{"formula": "LaThIr6B4", "sg": "P6/mmm", "xc": "rSCAN", "remark": "doubtful: it includes the strain energy of another functional's geometry", "energy of mixing from ThIr3B2 and LaIr3B2 in the P6/mmm structure [meV/atom]": -3.907}